adsorbate-free Ta(110), surface Ta atom (bonded to 10 Ta, and to Si of the adsorbate; level with the adsorbate-free surface's top heavy atom) beside reacted SiH3(NiPr2) (split into C6H14NSi (on Ta) and 3 × H (on Ta)), surface coverage 0.81 nm⁻² / RPBE ΔSCF on r2SCAN+rVV10 geometries (remark: its lab check passed, but had no case like this; other products may be lower) / EB(Ta 4f7/2) (EF = 0, calibrated to one experimental line) 21.66 eV / tantalum 4f7/2 core-electron binding energy shift (ΔCEBE) from the same level in the substrate 0.10 eV
c-silicon, Pt_Si-Zn_Si associate, charge 0, atom: Si with 1 Pt at 2.35 Å and 3 Si at 2.37 to 2.38 Å, 2.3 Å from the defect / r2SCAN ΔSCF (remark: such values missed their lab check; one k-point can split like atoms by about 0.3 eV; the frozen core may make Si's shifts 10 to 20% too large) / initial-state term of ΔEB(Si 2p) (defective minus perfect crystal) 0.35 eV
α-cristobalite SiO2(101) with a single-silanol surface concentration of 4.9 × 10¹⁴ cm⁻², reaction O-H* + LaCp3 → O-La(C5H5)2* + CpH (first ligand exchange), simulation box cross-sectional area: 1.63 nm2 / r2SCAN+rVV10 / final length of the La-O bond formed in the reaction 2.18 Å
Cl-substituted a-HfO2 that started with 6.7 OH per nm², with 3.3 Cl per nm² replacing OH, recoil ejection of HfCl2 from the surface, single trajectory, E_recoil = 19.18 eV, HfCl2 with its bridging ligands kicked collectively along the outward normal, 5 Hf–O + 2 Cl–Hf bonds to the surface, Hf depth 3.39 Å below the top atom, cell area 1.19 nm², 0 K, leaving fragment = kicked atoms + ligands still attached − any lost / r2SCAN molecular dynamics (remark: may be off, as the trajectory didn't conserve energy well; a learned potential made the glass) / fragment magnetic moment from atomic-sphere integration, t = 14.8 fs 0.00 Bohr magnetons / fragment magnetic moment from atomic-sphere integration, t = 29.8 fs 0.00 Bohr magnetons / fragment magnetic moment from atomic-sphere integration, t = 46.3 fs 0.00 Bohr magnetons / fragment magnetic moment from atomic-sphere integration, t = 67.3 fs 0.00 Bohr magnetons / fragment magnetic moment from atomic-sphere integration, t = 88.3 fs 0.00 Bohr magnetons / fragment magnetic moment from atomic-sphere integration, t = 112.3 fs 0.00 Bohr magnetons
cubic scandium oxide in Ia-3, No. 206, Pt_Sc, 24d Wyckoff site with 6 oxygen neighbors, average site–O distance 2.12 Å / r2SCAN with HSE06 band edges (remark: a charge may not be stable; such peaks were too low in GaN) / PL band maximum ħω_max for radiative capture of a VBM hole in charge state -1 1.85 eV
(10-10)-oriented AlN whose outermost Al atoms each carry one NH2 and whose outermost N atoms each carry one H, surface N atom (bonded to 3 H and Al; donating an H bond to Br, donating an H bond to N; 0.1 Å above the adsorbate-free surface's top heavy atom) beside reacted HBr (split into Br (with no bond to the surface) and H (on N)), surface coverage 1.08 nm⁻² / r2SCAN on r2SCAN+rVV10 geometries (remark: other products may be lower) / N Bader charge (ground state) -1.51 e / Q_Bader of N (final state, incl. core-hole charge) -1.42 e
amorphous InZnO_x (In/Zn = 1/2), O atom (neighbours Zn at 1.95 Å (which has 4 O), In at 2.09 Å (6 O), Zn at 2.18 Å (5 O), In at 2.19 Å (5 O)), quenched sample no. 4, free of defects, convolved with a 1 eV broadening function, energies calibrated on the observed peak of ZnO / r2SCAN with half a core hole (remark: not checked against measurements; a learned potential made the glass) / O K-edge σ_abs at peak 1 of 3 0.89 Mb / absolute height of the 2nd of 3 peaks in the oxygen K-edge absorption spectrum 0.97 Mb / absolute height of the 3rd of 3 oxygen K-edge absorption peaks 0.41 Mb
MgZn7Se8 in F-43m, No. 216, Sr_Mg, atomically ordered alloy / HSE06 hybrid DFT / r_min(Sr–Se), charge state q = 0 2.83 Å / distance of the Sr atom from the lattice site, charge 0 0.04 Å